DFT results

At the HSE06@PBE level, Pb2InSbO6 [P4/mmm] shows a theoretical minimum direct energy gap of 2.698 eV. At the GGA-PBE level, PdNiGe [P3m1, no. 156] shows a density of electronic states g(E) within roughly 0.2 eV on either side of the Fermi level of 0.526 states/eV per atom, a direction-averaged ωp of 5.141 eV, a ħω_p,ab of 5.407 eV, an ωp ∥ c of 4.563 eV, a ⟨ρλ⟩ (orientational average) of 10.25 10⁻¹⁶ Ω m² and a (ρλ)_ab of 9.682 10⁻¹⁶ Ω m².